{"compound": "CdHgZn3O5", "space_group": "R3m", "method": "DFT (PBEsol)", "formation enthalpy [eV/atom]": -1.10}
{"compound": "Hg4PbSeTe4", "space_group": "Imm2", "method": "r²SCAN+rVV10", "formation enthalpy [eV/atom]": -0.17}
{"compound": "Hg4ZnS4Se", "space_group": "P1", "method": "DFT (PBEsol)", "remark": "doubtful: two programs disagree under PBEsol", "formation enthalpy [eV/atom]": -0.33}
{"compound": "MnNi5Al", "space_group": "P4/mmm", "method": "DFT-LDA", "remark": "not the ground state; doubtful: it includes the strain energy of another functional's geometry", "formation enthalpy [eV/atom]": -0.02}
{"compound": "CuCdGaS3", "space_group": "Cm", "system": "P1 order with 57% unlike pairs", "method": "SevenNet-0 (machine-learned potential)", "formation enthalpy [eV/atom]": -0.57}
{"compound": "LiGeBiSe3", "space_group": "Cm", "method": "r2SCAN meta-GGA", "formation enthalpy [eV/atom]": -0.57}
{"compound": "Ba2AuO2Br", "space_group": "R-3m", "method": "SevenNet-0 (machine-learned potential)", "formation enthalpy [eV/atom]": -2.07}
{"compound": "Al2Cu2Se3Te", "space_group": "Pm", "method": "HSE06+D3(BJ)", "remark": "doubtful: it includes the strain energy of another functional's geometry", "formation enthalpy [eV/atom]": -0.46}